Crystal & System & Method & Remark & Lower limit of log10 of the uptake rate on H-terminated Si over that on SiO2 (250 °C) & Lower limit of log10 of the uptake rate on H-terminated Si over that on SiO2 (350 °C) & Upper limit of log10 of the uptake rate on H-terminated Si over that on SiO2 (250 °C) & Upper limit of log10 of the uptake rate on H-terminated Si over that on SiO2 (350 °C) \\
\hline
H-terminated Si(100)-(2×1) (one H per dimer atom) vs. a-SiO₂ (4.1 OH/nm²) & initial uptake of tricarbonyl(trimethylenemethane)ruthenium after the inhibitor trimethoxy(propyl)silane (100 Pa; a full layer wherever it stays), partial pressure of the precursor: 10 Pa & transition-state theory on rev-vdW-DF2//r²SCAN+rVV10 (no better than guessing on published processes) & this method missed its lab check on sticking probabilities; first steps on ideal surfaces, not a film's selectivity; one patch of a glass that a learned potential made; the limits are for a further step that takes 1 s or no time; the reference surface relaxed to a lower form; the slab has a lower form; this approach missed its lab check on selectivity; uptake on H-terminated Si is rough & -6.9 & -6.5 & -4.6 & -1.4 \\